{"compound": "SiH₂Cl on silicon-terminated tetragonal MoSi₂(112) with a pre-existing C₆H₆ coverage of 1.8 per nm²", "system": "surface cell area 1.65 nm²", "method": "rev-vdW-DF2", "remark": "this method missed its lab check on clean surfaces; an adsorbed state may be short-lived; the clean surface's cell may differ in width", "ΔΔE_ads vs. clean surface (positive = weaker binding) [eV]": 0.12}
{"compound": "amorphous In-Zn oxide (In:Zn = 5:1)", "system": "In atom (bonded to 6 O at 2.08 to 2.29 Å), defect-free, quenched sample 6", "method": "HSE06 on r²SCAN geometries", "remark": "such values missed their lab check, which had only other elements; a learned potential made the glass", "¹¹⁵In nuclear quadrupole coupling constant (C_Q) [MHz]": -243}
{"compound": "amorphous mixed oxide of indium, gallium and zinc in the atomic proportions 5:1:3", "system": "O atom (bonded to 1 In and 2 Zn; to 1 In, 1 Ga and 2 Zn without the defect; 1.75 Å from the defect) at an O vacancy (charge +2; the missing O was bonded to 1 In, 1 Ga and 1 Zn; nearest metals Ga at 1.8 Å, Zn at 2.1 Å, In at 2.4 Å, Zn at 3.3 Å and In at 3.4 Å)", "method": "HSE06 on r²SCAN geometries", "remark": "such values missed their lab check; a learned potential made the glass", "¹⁷O quadrupole coupling C_Q (eQV_zz/h) [MHz]": 4.49}
{"compound": "amorphous oxide of In and Zn in the atomic ratio 1:3", "system": "O atom (neighbours Zn at 1.90 Å (which has 4 O), Zn at 1.95 Å (4 O), Zn at 2.01 Å (4 O), In at 2.16 Å (5 O)), melt-quench model no. 7, without defects", "method": "r2SCAN", "remark": "not checked against measurements; a learned potential made the glass", "O 1s binding energy shift in the initial-state approximation, relative to the O mean in the pristine film [eV]": 0.12}
{"compound": "the aqueous cleavage of the Ge-Ge bond of Ge(GeH3)(OH)2-GeH3 (a cluster model of germanium) by HF2⁻", "system": "1 further explicit water, etchant at 1 mol/L, associative path", "method": "ωB97M-V/C-PCM//B3LYP-D4", "remark": "this method missed its lab check; with so few waters the barrier may be far off; ωB97M-V's barriers for Ge and SiGe are far above those from measured etch rates", "Δ‡G at 25 °C (greatest increase from the reactants or any preceding local minimum) [kJ mol⁻¹]": 110.7, "log10(k_Eyring/s⁻¹) per bond at 25 °C with 1 mol/L etchant": -6.6}
{"compound": "wurtzite CdS", "space_group": "#186", "system": "Mn_Cd defect", "method": "r²SCAN+rVV10 with HSE06 band edges", "remark": "not converged with the cell's size; less sure for a partly filled d or f shell; this method missed its lab check", "(+/0) CTL above the VBM [eV]": 0.27, "(+/0) CTL below the CBM [eV]": 1.96}
{"compound": "the reaction cyclo[CCCH2CHCHCHCHCH]* → cyclo[CCCH2CHCCHCHCH]* + H* on Rh(100)", "method": "harmonic transition-state theory on rev-vdW-DF2", "remark": "this method missed its lab check on barriers", "log10 of the forward rate constant in s⁻¹ at 200 °C": 8.8, "log10 of the forward rate constant in s⁻¹ at 300 °C": 9.5, "log10 of the forward rate constant in s⁻¹ at 400 °C": 10.1, "common logarithm of the rate constant of the back reaction in s⁻¹ per site, at 300 °C and unit coverages": 8.4}
{"compound": "hydroxyl-covered hexagonal La₂O₃(0001) bearing 10.0 OH groups per square nanometer", "system": "N atom (bonded to 2 H and C, and to La of the surface; donating 2 H bonds to O) of intact adsorbed aniline, areal coverage of 0.83 per square nanometer", "method": "r²SCAN ΔSCF on r²SCAN+rVV10 geometries", "remark": "not checked against measurements; one of several forms of this termination; the surface is metastable, as it has a lower form; a bond of the surface opens", "initial-state part of the N 1s shift (relative to N bonded to 2 H and C in gaseous aniline) [eV]": -0.44}
{"compound": "reactant complex of the gas-phase ligand exchange Rh(acac)(cod) + Al(CH3)2Cl → Rh(cod)Cl + Al(acac)(CH3)2", "system": "singlet; acac: acetylacetonate, cod: 1,5-cyclooctadiene", "method": "PW6B95-D3(BJ)//ωB97X-D3(BJ)", "remark": "not checked against measurements", "298 K enthalpy referenced to the isolated reactants [kJ mol⁻¹]": -94.4}
{"compound": "monoclinic HfO₂", "system": "nearest-neighbor F_O–Sc_Hf pair, charge +1, spin 1/2, on the O site with 3 Hf at a mean 2.08 Å, about C1 symmetry, nucleus: Hf with 7 O at 2.04 to 2.23 Å, 2.17 Å from the atom with the most spin", "method": "PBEsol on HSE06 geometries", "remark": "the isotropic part lacks core polarization", "A_iso(¹⁷⁷Hf) [MHz]": -12.5, "¹⁷⁷Hf anisotropic hyperfine parameter b (A∥ = a + 2b) [MHz]": -0.34}
{"compound": "amorphous In-Zn oxide (In:Zn = 2:1)", "system": "Zn atom (bonded to 4 O and 1 H; to 4 O without the defect; 2.06 Å from the defect) at interstitial H (charge -1; as H on metal; nearest metals Zn at 1.9 Å, In at 2.0 Å, Zn at 2.1 Å, Zn at 2.8 Å and In at 3.3 Å)", "method": "r2SCAN", "remark": "not checked against measurements; a learned potential made the glass; usually not the lowest form at this charge; without the cell's charged background, about 0.2 eV higher per unit of positive charge; with the core hole its sign may differ", "Zn 1s binding energy shift in the initial-state approximation, relative to the Zn mean in the pristine film [eV]": -0.15, "initial-state Zn 1s core-level binding energy shift relative to the same atom in the defect-free structure [eV]": -0.23}
{"compound": "amorphous oxide of In and Ga in the atomic ratio 1:5", "system": "O atom (bonded to 3 Ga; 3.03 Å from the defect) at an O vacancy with one H 2.2 Å away (charge -1; as H on metal; the missing O was bonded to 3 Ga; the metals nearest to the vacant site are Ga at 1.5 Å, Ga at 1.6 Å, Ga at 2.2 Å, In at 3.2 Å and Ga at 3.4 Å)", "method": "r2SCAN", "remark": "not checked against measurements; a learned potential made the glass; metals trap two of the electrons, and in HSE06 such forms are almost never as stable as charge +1; without the cell's charged background, about 0.2 eV higher per unit of positive charge; with the core hole its sign may differ", "O 1s binding energy shift in the initial-state approximation, relative to the O mean in the pristine film [eV]": -0.22, "initial-state O 1s core-level binding energy shift relative to the same atom in the defect-free structure [eV]": -0.06}